Computed values

formula	space group	system	functional	residual resistivity ρ_0 [uOhm cm]	ρ_res/c (c = defect concentration) [μΩ cm per % of sites]
ruthenium aluminide (RuAl)	Pm-3m	randomly distributed substitutional Zr on Al sites, 6.1 per 100 lattice sites, or 12% of the Al sites, atoms at rest, averaged over directions	LDA + Kubo-Greenwood on PBEsol geometries	25.4	4.1